Task: estimate the hybrid DFT (HSE06) result for threefold-coordinated Si atom bonded to two Si and one O, close to the HfSiO4/Si(001) interface (0.6 Å into the Si from interface 2, the lower (001) face of Si against HfSiO4, total charge +1, reaction: Si-H → bare Si + H in a nearby bond) (remark: one path at one site in one model; the products have a lower arrangement; this method missed its lab check).
Answer: final-state energy vs. neutral passivated site plus a hole at E_V of Si 1.81 eV